Computed values

P21/c monoclinic phase of HfO2 with Mg dopants at 6.25% of cation sites and charge-neutralizing O vacancies at 3.12% of sites, epitaxial constraint: polar phase (111), biaxial strain 0%, orientation of lowest energy for this phase, 1 SQS, Hf30Mg2O62
functional: HSE06 on r²SCAN+rVV10 geometries
remark: not checked against measurements; the monoclinic phase is strongly distorted
energy relative to the polar Pca21 film: 7.7 meV per formula unit

clean Si(001)-2×1, strained by +1.5% in its plane, neutral As atom on Si's site, 2.44 nm² surface cell
functional: r²SCAN+rVV10
remark: a carrier lies partly on the slab's underside; its k-points omit Γ, so the gap may be too wide; the reference's carrier lies at the surface, so it depends on that one's depth
highest occupied level of the slab (with As in the third atomic layer (between the dimer rows), relative to vacuum): -5.01 eV
lowest unoccupied level of the slab (with As in the third atomic layer (between the dimer rows), relative to vacuum): -4.90 eV
highest occupied level of the slab (with As in the third atomic layer (under a dimer row), relative to vacuum): -5.05 eV
lowest unoccupied level of the slab (with As in the third atomic layer (under a dimer row), relative to vacuum): -4.84 eV

LiNbO3-type LiTaO3, Mn replacing Ta
functional: DD-RSH-CAM
remark: this charge state isn't settled
distance from the Mn atom to its nearest neighbour, O (charge -1): 1.85 Å
displacement of the Mn atom from the lattice site (charge -1): 0.04 Å
distance from the Mn atom to its nearest neighbour, O (charge -2): 1.91 Å
displacement of the Mn atom from the lattice site (charge -2): 0.05 Å
distance from the Mn atom to its nearest neighbour, O (charge -3): 2.08 Å
displacement of the Mn atom from the lattice site (charge -3): 0.00 Å

amorphous InGaZnO4 of low density (5.53 g/cm³), Ga atom (bonded to 4 O; 2.77 Å from the defect) at interstitial H (charge -1; as H on metal; nearest metals Ga at 1.5 Å, Ga at 2.7 Å, Ga at 2.8 Å, Ga at 3.2 Å and Zn at 3.3 Å)
functional: r2SCAN
remark: such values missed their lab check; a learned potential made the glass; usually not the lowest form at this charge; includes a lasting rearrangement of the glass
quadrupole coupling C_Q of ⁷¹Ga: 17.2 MHz
field-gradient asymmetry η: 0.85